Computed values

crystal	space group	system	functional	result
InAgLa₄	P4/mmm	(1 1 0) slab, film 11.1 angstroms in thickness	DFT (PBEsol)	density of states within about 0.2 eV of the Fermi level 1.232 states/eV per atom
Zn₂Au₂La	I4/mmm	-	WC	density of states within about 0.2 eV of the Fermi level 0.587 states/eV per atom
CuZr₆Te₂	P-62m	-	r2SCAN meta-GGA	density of states within about 0.2 eV of the Fermi level 0.503 states/eV per atom
SrCa2Au	P4mm	(110) surface, 5.3 Å film	DFT-LDA	density of states within about 0.2 eV of the Fermi level 0.817 states/eV per atom
Fe₃N₂	Pnma	(0 0 1) slab, film 22.0 angstroms in thickness	MGGAC	density of states within about 0.2 eV of the Fermi level 0.447 states/eV per atom; spin polarisation near the Fermi level -38.53 %; largest spin moment on one atom 3.418 μB
NbSiSe	P4/nmm	two-dimensional crystal, layer count 1	OFR2	density of states within about 0.2 eV of the Fermi level 0.390 states/eV per atom
Al₂NiRu₂	I4mm	-	optB86b-vdW	density of states within about 0.2 eV of the Fermi level 1.094 states/eV per atom
Zr₃Sc₂C₄	C2/m	(1 1 0) slab, film 12.5 angstroms in thickness	HSE06 hybrid DFT	density of states within about 0.2 eV of the Fermi level 0.260 states/eV per atom
Au3InGaSb	P21/m	(001) surface, 8.1 Å film	HSE06 hybrid DFT	density of states within about 0.2 eV of the Fermi level 0.256 states/eV per atom
MoW₄Ta	P2₁/m	(0 1 0) slab, film 8.9 angstroms in thickness	HSE06 hybrid DFT	density of states within about 0.2 eV of the Fermi level 0.535 states/eV per atom
CoRu₂Mo	P-6m2	(11-20) slab, film 4.0 angstroms in thickness	WC	density of states within about 0.2 eV of the Fermi level 1.238 states/eV per atom; spin polarisation near the Fermi level -32.78 %; largest spin moment on one atom 1.830 μB
ScY₂Mg	P4mm	(1 1 0) slab, film 9.9 angstroms in thickness	DFT (PBEsol)	density of states within about 0.2 eV of the Fermi level 1.626 states/eV per atom